3C-SiC (F-43m), interstitial Mg, charge +2 by PBEsol (partly with r2SCAN force constants) + T-matrix (remark: not checked against measurements; the defect's scattering is probably a little low; a charged defect's resonance can depend on the cell's size) -> lowest resonant phonon-scattering frequency, sharp or broad, from the scattering phase shifts 12 THz